DFT results

formula  space group  system  method  remark  result
LiZrSe2  -  (11-20) film, about 11 Å thick  HSE06  -  density of states within about 0.2 eV of the Fermi level 0.234 states/eV per atom
Sr2GeAsSb(010) slab  P-1, no. 2  14.0-Å-thick slab  rMS-RPBEl  -  density of states within about 0.2 eV of the Fermi level 0.115 states/eV per atom
ScMgS2(11-20) slab  R-3m, no. 166  9.0-Å-thick slab  PBEsol  -  density of states within about 0.2 eV of the Fermi level 0.547 states/eV per atom
TiVC  I-42d  (110) surface, 4.8 Å film  WC  doubtful: the cells may be in different spin or electronic states, so their differences needn't come from the stated change  density of states within about 0.2 eV of the Fermi level 1.046 states/eV per atom
Cr3Ca2O8(110) slab  C2/m, no. 12  5.1-Å-thick slab  r2SCAN  -  density of states within about 0.2 eV of the Fermi level 0.352 states/eV per atom; spin polarisation near the Fermi level 100 %; largest spin moment on one atom 2.839 μB
PtSbAs(010) slab  P2_1/c, no. 14  9.4-Å-thick slab  PBEsol  -  density of states within about 0.2 eV of the Fermi level 0.465 states/eV per atom
Cr2Pd2C  R-3m  (10-11) surface, 7.2 Å film  PBEsol  doubtful  density of states within about 0.2 eV of the Fermi level 1.003 states/eV per atom; spin polarisation near the Fermi level 12.41 %; largest spin moment on one atom 1.666 μB
TaAs2 (tantalum diarsenide)  I4/mmm, no. 139  -  LDA  -  density of states within about 0.2 eV of the Fermi level 0.454 states/eV per atom; mean Fermi velocity 8.866 10⁵ m/s
Ni2Si (dinickel silicide)  Fm-3m, no. 225  (111)-oriented surface, 12.1-Å-thick slab  LDA  -  density of states within about 0.2 eV of the Fermi level 0.476 states/eV per atom
NiCaSi2  P6_3/mmc, no. 194  -  HSE06  -  density of states within about 0.2 eV of the Fermi level 0.238 states/eV per atom
CoFe6  R-3m, no. 166  -  PBEsol  -  density of states within about 0.2 eV of the Fermi level 0.848 states/eV per atom; spin polarisation near the Fermi level 36.45 %; shear modulus (Hill average) 99.25 GPa; Young's modulus (Hill average) 257.0 GPa; elastic constant C11 357.9 GPa; elastic constant C12 146.9 GPa
Sn2Au2Sr(010) slab  P2_1/m, no. 11  9.2-Å-thick slab  HSE06  -  density of states within about 0.2 eV of the Fermi level 0.413 states/eV per atom
Mg3CaSr2(110) slab  P4/mmm, no. 123  8.6-Å-thick slab  HSEsol  -  density of states within about 0.2 eV of the Fermi level 0.784 states/eV per atom
AlCu2Pt(100) slab  I-4m2, no. 119  7.5-Å-thick slab  v2-sregTM  -  density of states within about 0.2 eV of the Fermi level 0.378 states/eV per atom
Hf6NiSe2  P-62m  (10-10) surface, 19.0 Å film  PBEsol  -  density of states within about 0.2 eV of the Fermi level 0.793 states/eV per atom
ordered Mg2In2.5Ga0.5  -  (001) slab, around 14 Å in thickness, indices relative to the ordered structure's axes  HSE06  doubtful  density of states within about 0.2 eV of the Fermi level 0.319 states/eV per atom